First-principles data

r2SCAN with HSE06 band edges run on zinc-blende GeSi in F-43m, Br on Ge's site (remark: a lower state may be missing) finished: 0–0 transition energy for hole capture starting from charge state 0 = 0.71 eV, dFC (hole capture, initial charge state 0) = 0.22 eV, mean phonon energy ħω for hole capture at q = 0 = 19 meV, lower bound on the Huang–Rhys factor S for hole capture in charge state 0 = 11.3, classical hole capture barrier (q = 0) = 0.28 eV, spectral width of the emission at T = 300 K (h⁺ capture, initial q = 0) = 0.25 eV
PBE0-D3(BJ)//ωB97X-D3(BJ) run on Cl⁻ formation from gas-phase AgCl by electron attachment with loss of atomic Ag (remark: not checked against measurements) finished: reaction threshold energy from thermochemistry at 0 K = -0.42 eV
r2SCAN+rVV10 run on Hf substituting for Se in free-standing monolayer 2H-WSe₂ (remark: not checked against measurements) finished: formation energy when neutral (from hcp Hf and solid Se) = 3.06 eV
r2SCAN+rVV10 run on Mo (110), bare, reaction MoOCl4 → MoOCl3* + Cl* at a full inhibitor layer of acetylacetone (enol) (bound by Hacac → C5H7O2* + ½ H2; 3.3 per nm²), 1.54 nm² cell (remark: not checked against measurements; an unconfirmed saddle) finished: saddle-point energy relative to the isolated reactants = -1.04 eV
RPBE//rev-vdW-DF2 run on reaction Al(C2H5)2(Cp)* → Al(C2H5)2* + (Cp)* on Al/Ir-terminated IrAl(110) (remark: this method puts whole depositions too far uphill) finished: ΔrE for separately adsorbed species = -0.04 eV
ωB97X-D3(BJ) run on the gas-phase reaction Si(CH3)3(NHSi(CH3)3) + SiH3NHSiH3 → Si(CH3)3(N(SiH3)2) + Si(CH3)3(NH2), second reactant: a molecular model of an imide bridge; surface modeled: silicon nitride finished: reacting Si-N bond length in reactant 1 = 1.73 Å, Si–N Mayer bond order in the first reactant (reacting bond) = 1.08, partial charge on the reacting silicon atom of the first reactant (Hirshfeld) = 0.42 e, H–N bond length (reacting bond, second reactant) = 1.01 Å, H-N Mayer BO (reacting bond, reactant 2) = 0.91
r2SCAN run on In-Ga-Zn oxide (amorphous, 3:1:2 metal atomic ratio), O atom (bonded to 2 In and 1 Ga at 1.81 to 2.14 Å), defect-free, quenched sample 1 (remark: such values missed their lab check; a learned potential made the glass) finished: nuclear quadrupole coupling constant C_Q of ¹⁷O = 4.83 MHz, quadrupolar asymmetry parameter ηQ = 0.77
r2SCAN+rVV10 run on one Mg atom on free-standing monolayer 1H-WSe2 with one Se vacancy in the upper face (remark: not checked against measurements; the top is a crossing of two electronic states) finished: activation energy for passing through the sheet from above, starting from the landing site = 4.47 eV, penetration barrier from below, relative to the landing site = 3.36 eV
HSE06 on r2SCAN+rVV10 geometries run on ZrO₂ in the monoclinic P21/c structure with 4.69% O-site vacancies, uncompensated, stress-free, Zr32O61 cell (remark: not checked against measurements) finished: offset of the highest occupied level from that of the polar Pca2_1 phase, aligned at the anions = 0.65 eV, ΔEC relative to the polar Pca21 phase (aligned at the anions) = -0.10 eV
PBE0-D3(BJ)//ωB97X-D3(BJ) run on ion-pair production in the gas phase (e + CHClI₂ → CClI₂⁺ + H⁻ + e) (remark: not checked against measurements) finished: reaction threshold energy from thermochemistry at 0 K = 10.76 eV
PBE0-D3(BJ)//ωB97X-D3(BJ) run on gas-phase dissociative ionization e⁻ + MnMe2 → MnMe⁺ + CH3 + 2 e⁻ (remark: not checked against measurements) finished: reaction threshold energy from thermochemistry at 0 K = 9.25 eV
r2SCAN+rVV10 run on one Zr atom on suspended graphene with a hexa-vacancy comprising one hexagonal ring, where it lands, in a periodic sheet of 66 atoms finished: WF, atom side = 4.45 eV